* gaseous Zn(OAc)2, name: bis(acetato)zinc: binary-encounter-Bethe (BEB) theory on G0W0 levels//ωB97X-D3(BJ) (remark: not checked against measurements) E(σ$_{max}$) for electron-impact ionization 96 eV
* TaN (tantalum nitride) in #225, freestanding 0.78-nm-thick (110)-oriented thin film, 5-layer slab: PBEsol on rescaled r2SCAN geometries electronic density of states at the Fermi energy, N(E$_{F}$) 0.428 states/(eV atom)